Calculated properties

According to MACE-MPA-0 (machine-learned potential), Cd2Hg3Zn3S8 in P3m1 has an elastic constant C44 of 15.94 GPa and a Poisson's ratio (Hill average) of 0.346.

At the LDA level, Sc2Ge2S5 in P-3m1 shows an elastic constant C44 of 19.34 GPa.

At the PET-MAD-S 1.6+D3(BJ) (machine-learned potential) level, ordered In0.5Ga0.5Se in R3m shows an elastic constant C44 of 10.17 GPa.

According to r²SCAN, ordered Mg0.5Zn0.5O in P3m1 has an elastic constant C44 of 47.20 GPa, a Poisson's ratio (Hill average) of 0.348, a longitudinal speed of sound in a polycrystal of 6.811 km/s, a transverse speed of sound in a polycrystal of 3.292 km/s and an elastic Debye temperature of 483.7 K.

At the PET-MAD-S 1.6+D3(BJ) (machine-learned potential) level, MgPb2Br6 in P-31m shows an elastic constant C44 of 21.14 GPa, a highest zone-centre vibration of the computed cell of 201.7 cm⁻¹, a Poisson's ratio (Hill average) of 0.325, a longitudinal speed of sound in a polycrystal of 3.095 km/s, a transverse speed of sound in a polycrystal of 1.577 km/s and an elastic Debye temperature of 165.7 K.

At the PET-OMat-S (machine-learned potential) level, ZrCuSn2 in P4/nmm shows an elastic constant C44 of 40.85 GPa, a Poisson's ratio (Hill average) of 0.300, a longitudinal speed of sound in a polycrystal of 4.301 km/s, a transverse speed of sound in a polycrystal of 2.298 km/s and an elastic Debye temperature of 279.8 K.

According to SevenNet-l3i5 (machine-learned potential), BaCd2SbBi in P3m1 has an elastic constant C44 of 6.29 GPa.

At the PET-OMAD-S (machine-learned potential) level, TaMoN2 in P63/mmc shows an elastic constant C44 of 243.2 GPa and a Poisson's ratio (Hill average) of 0.231.

At the SevenNet-0 (machine-learned potential) level, Li5Al4 in P-3m1 shows an elastic constant C44 of 14.42 GPa, a Poisson's ratio (Hill average) of 0.318, a longitudinal speed of sound in a polycrystal of 6.066 km/s, a transverse speed of sound in a polycrystal of 3.133 km/s and an elastic Debye temperature of 413.6 K.

According to MACE-MPA-0 (machine-learned potential), Ga2AlBi3 in I-4m2 has an elastic constant C44 of 23.68 GPa.

At the MACE-MPA-0 (machine-learned potential) level, InGa2AlO6 in R3 shows an elastic constant C44 of 72.33 GPa, a highest zone-centre vibration of the computed cell of 644.2 cm⁻¹, an energy of mixing from In3AlO6 and Ga3AlO6 in the R3 structure of 14.95 meV/atom, a Poisson's ratio (Hill average) of 0.307, a longitudinal speed of sound in a polycrystal of 7.014 km/s and a transverse speed of sound in a polycrystal of 3.704 km/s.

According to SevenNet-0 (machine-learned potential), ScInGa2O6 in R3 has an elastic constant C44 of 54.49 GPa, a highest zone-centre vibration of the computed cell of 613.0 cm⁻¹, an energy of mixing from ScIn3O6 and ScGa3O6 in the R3 structure of 11.87 meV/atom, a Poisson's ratio (Hill average) of 0.328, a longitudinal speed of sound in a polycrystal of 6.480 km/s and a transverse speed of sound in a polycrystal of 3.277 km/s.